First-principles data

DFT (r2SCAN) gives the (210) surface of Ti3Sb (Pm-3n) a surface formation energy of 1.60 J/m2.